Simulation summary

Within r²SCAN ΔSCF, the N_O–P_Si complex in tetragonal ZrSiO4 (zirconium(IV) silicate) [#141] (charge -2, atom: Zr with 7 O at 2.05 to 2.44 Å and 1 N at 2.16 Å, 2.2 Å from the defect) (remark: such values missed their lab check, which had only other elements) is found to have a core-level Zr 3d binding-energy shift (relative to the perfect crystal) of -1.45 eV, an initial-state part of the Zr 3d shift (relative to the perfect crystal) of -1.34 eV and a final-state (screening) part of the Zr 3d shift (relative to the perfect crystal) of -0.11 eV. A Zr atom (bonded to 1 H at 2.00 Å and 6 O at 2.06 to 2.20 Å; bonded to the added H; 1.6 Å into the orthorhombic Hf0.5Zr0.5O2 from the interface) at an O vacancy with added 2 H (charge +2; at the interface) in a stack of orthorhombic Hf0.5Zr0.5O2(100) slab supported on non-crystalline SiO2 was studied in PBEsol ΔSCF on HSE06 geometries (remark: atoms' shifts narrowly missed their lab check; one small model of the interface; the alloy is an ordered stand-in), where its core-level Zr 3d binding-energy shift (relative to the mean line inside the orthorhombic Hf0.5Zr0.5O2 without the defect) equals 0.38 eV, its initial-state part of the Zr 3d shift (relative to the mean line inside the orthorhombic Hf0.5Zr0.5O2 without the defect) equals 0.40 eV and its final-state (screening) part of the Zr 3d shift (relative to the mean line inside the orthorhombic Hf0.5Zr0.5O2 without the defect) equals -0.02 eV.